tetragonal TiNbRu2 (P4/mmm), -1% biaxial strain in the (001) plane | PBEsol | ε_zz (z normal to the (001) plane) 1.513 %
monoclinic Ag2Cu3NiSn2 (Pm), -3.6% biaxial strain in the (001) plane | PBE | ε_zz (z normal to the (001) plane) 6.915 %
tetragonal Sr3HfSnO7 (I4mm), +0.75% biaxial strain in the (001) plane | PBEsol | ε_zz (z normal to the (001) plane) -0.435 %
KLaZr2O6 (I-42m), +1.6% biaxial strain in the (001) plane | PBE | ε_zz (z normal to the (001) plane) -0.992 %
tetragonal SnPbO2 (P4mm), -1.5% biaxial strain in the (001) plane | PBE+D3(BJ) | ε_zz (z normal to the (001) plane) 1.624 %
ZnO (P42/mnm), +0.5% biaxial strain in the (001) plane | PBE | ε_zz (z normal to the (001) plane) -0.486 %
tetragonal Fe3Co2Mn (P4/mmm), -2% biaxial strain in the (001) plane | PBE | ε_zz (z normal to the (001) plane) 2.484 %
tetragonal HfNbO4 (P-4m2), -1% biaxial strain in the (001) plane | PBE | ε_zz (z normal to the (001) plane) 0.494 %
tetragonal TaNbCo6 (P4/mmm), +0.8% biaxial strain in the (001) plane | PBEsol | ε_zz (z normal to the (001) plane) -0.752 %
tetragonal PrAlSn (I41md), +3% biaxial strain in the (001) plane | PBE | ε_zz (z normal to the (001) plane) -1.914 %
tetragonal CrMn2GaN (P4/mmm), -3% biaxial strain in the (001) plane | LDA | ε_zz (z normal to the (001) plane) 1.618 %
tetragonal ZrTiN2 (P4/mmm), -2.4% biaxial strain in the (001) plane | PBEsol | ε_zz (z normal to the (001) plane) 0.864 %